First-principles data

Calculations on P_i diffusion in Ti2AlC [P63/mmc] with RPBE on rescaled r2SCAN geometries (remark: not checked against measurements) yield a migration barrier for diffusion within the (001) plane (without zero-point energy) of 0.33 eV and a migration barrier for diffusion within the (001) plane (with zero-point energy from r2SCAN) of 0.31 eV.